Crystal  Case  Theory  Remark  Result
amorphous SiO2 of low density  one CH4 molecule  PBE0-D3(BJ) on r2SCAN+rVV10 geometries  not checked against measurements; the glass is a bond-switching model  barrier to permeation (highest point of the easiest path through the glass, relative to the free gas, median over 5 cells) 0.09 eV; barrier to diffusion (highest point of the easiest path through the glass, relative to the lowest site, median over 5 cells) 0.45 eV
Si27C18O45H54 model of porous organosilicate glass (SiCOH) with two methyls for every three silicon atoms  one Kr atom  r2SCAN on r2SCAN+rVV10 geometries  not checked against measurements; the glass is a bond-switching model; in some cells what the saddle joins is unconfirmed, or a lower path may be missing, or the top is approximate, as no saddle converged  barrier to permeation (highest point of the easiest path through the glass, relative to the free gas, median over 5 cells) 0.05 eV; barrier to diffusion (highest point of the easiest path through the glass, relative to the lowest site, median over 5 cells) 0.10 eV
a-SiOCN (11 at.% H, Si40O40N18C10H14 supercell)  one He atom, at the bottleneck of one simulation cell, in a ring of 9 Si, 6 N and 3 O atoms, centered 1.66 Å from the nearest atom of the unperturbed glass, shortest contact He–H 1.85 Å  rev-vdW-DF2 on r2SCAN+rVV10 geometries  not checked against measurements; the glass is a bond-switching model  barrier to permeation (highest point of the easiest path through the glass, relative to the free gas) 0.26 eV; barrier to diffusion (highest point of the easiest path through the glass, relative to the lowest site) 0.32 eV
OH-containing amorphous SiO2 (OH/Si molar ratio 1/6, cell composition Si36O75H6)  one triplet O2 molecule, bottleneck geometry for a single cell: centre to nearest atom of the empty glass 2.37 Å, shortest guest–glass separation O···O 2.64 Å  rev-vdW-DF2 on r2SCAN+rVV10 geometries  not checked against measurements; the glass is a bond-switching model; the search can miss sites where the gas takes an electron or reacts  barrier to permeation (highest point of the easiest path through the glass, relative to the free gas) 0.26 eV; barrier to diffusion (highest point of the easiest path through the glass, relative to the lowest site) 0.55 eV
methyl-terminated OSG (SiCOH) with Me/Si = 1.0 (Si22C22O33H66 cell)  one HCl molecule  r2SCAN on r2SCAN+rVV10 geometries  not checked against measurements; the glass is a bond-switching model; in some cells a lower path may be missing, or the top is approximate, as no saddle converged, or one of the path's saddles is unconfirmed, so the barrier may be too low  barrier to permeation (highest point of the easiest path through the glass, relative to the free gas, median over 5 cells) 0.26 eV; barrier to diffusion (highest point of the easiest path through the glass, relative to the lowest site, median over 5 cells) 0.52 eV
amorphous SiC:H dielectric whose H atomic fraction is 42% (represented by Si40C44H60)  one CO2 molecule, at one supercell's bottleneck, with a closest O–H contact of 1.92 Å and its centre 1.55 Å from the nearest atom of the empty host  PBE0-D3(BJ) on r2SCAN+rVV10 geometries  not checked against measurements; the glass is a bond-switching model; for the intact gas, which may also react with the glass  barrier to permeation (highest point of the easiest path through the glass, relative to the free gas) 2.02 eV; barrier to diffusion (highest point of the easiest path through the glass, relative to the lowest site) 1.54 eV
amorphous silicon oxycarbide with 9% C and no H (modelled as Si42C10O64)  one Cl2 molecule, at one cell's bottleneck, in a ring of 9 Si and 9 O atoms, centred 2.43 Å from the nearest atom of the undisturbed glass, closest contact Cl to O 2.63 Å  r2SCAN on r2SCAN+rVV10 geometries  not checked against measurements; the glass is a bond-switching model; for the intact gas, which may also react with the glass  barrier to permeation (highest point of the easiest path through the glass, relative to the free gas) 1.09 eV; barrier to diffusion (highest point of the easiest path through the glass, relative to the lowest site) 1.33 eV
non-crystalline Si4O5N2  one N2 molecule, guest in the ring of 7 Si, 3 N and 4 O forming one cell's bottleneck, centered 2.13 Å from the nearest atom of the guest-free glass, with a closest N–O contact of 2.53 Å  r2SCAN on r2SCAN+rVV10 geometries  not checked against measurements; a learned potential made the glass  barrier to permeation (highest point of the easiest path through the glass, relative to the free gas) 1.43 eV; barrier to diffusion (highest point of the easiest path through the glass, relative to the lowest site) 1.25 eV